Simulation summary

MACE-MPA-0 (machine-learned potential) gives a sheet of CoCl2 (+0.5% uniaxial strain in its plane, at right angles to a shortest lattice vector) a strain energy per atom of 0.108 meV per atom and an in-plane uniaxial stress (+ tensile, − compressive) of 0.188 N/m.